compound  symmetry  theory  E_form [eV per atom]
LiFe2Ni3Sb3  Imm2  DFT-r2SCAN  -0.24
La5GdTh8Pu  P3m1  DFT-r2SCAN  0.02